{"compound": "Pd2SbY", "space_group": "I4/mmm", "method": "DFT (r2SCAN)", "computed band gap [eV]": 0.0}
{"compound": "GaO3Sb", "space_group": "Pnma", "method": "HSE06+D3", "computed band gap [eV]": 3.5}
{"compound": "FePt5I12", "space_group": "I-4m2", "method": "r2SCAN+rVV10", "volume per atom [Å^3/atom]": 36}
{"compound": "Au3CuF48P8Sb4", "space_group": "P1", "method": "HSE06+D3", "computed band gap [eV]": 4.8}
{"compound": "Co5Fe4", "space_group": "I4/mmm", "system": "(310) face", "method": "DFT (r2SCAN)", "surface energy γ [J m⁻²]": 2.9}
{"compound": "B6Hf5", "space_group": "Cmmm", "method": "DFT (r2SCAN)", "volume per atom [Å^3/atom]": 12}
{"compound": "Ag3GdIr3LiO32S8", "space_group": "C2", "system": "(001) face", "method": "DFT (r2SCAN)", "remark": "perhaps lowered by a distortion", "surface energy γ [J m⁻²]": 0.8}
{"compound": "HgIn2Se4 (mercury indium selenide)", "space_group": "Fd-3m", "method": "r2SCANh", "magnetic moment per atom [Bohr magnetons per atom]": 0.0}